compound & symmetry & theory & highest magnetic moment on any atom [μ_B] & net magnetization [T] & lowest energy among non-FM spin configurations, referenced to FM [meV per magnetic atom] \\
\hline
Gd4Au2O9 & Pbcn & r2SCAN & 6.86 & 0.00 & -2 \\